DFT results

gas-phase reaction BCl2(StBu) → BCl2(SH) + Me2C=CH2 | transition-state theory on CCSD(T)//PBE0-D3(BJ) (remark: not checked against measurements) | base-10 logarithm of the high-pressure limiting rate constant (in s⁻¹) at 200 °C: -10.8 | base-10 logarithm of the high-pressure limiting rate constant (in s⁻¹) at 300 °C: -6.4 | base-10 logarithm of the high-pressure limiting rate constant (in s⁻¹) at 400 °C: -3.3
amorphous In-Ga-Zn oxide (In:Ga:Zn = 1:1:2), In atom (bonded to 5 O; 2.53 Å from the defect) at interstitial H (charge -1; as a hydroxyl; nearest metals In at 2.5 Å, In at 2.6 Å, In at 2.8 Å, Zn at 2.8 Å and Ga at 3.0 Å) | r2SCAN meta-GGA (remark: such values missed their lab check, which had only other elements; a learned potential made the glass; metals trap two of the electrons, and in HSE06 such forms are almost never as stable as charge +1; includes a lasting rearrangement of the glass) | QCC C_Q for In-115: 174 MHz | quadrupolar asymmetry: 0.78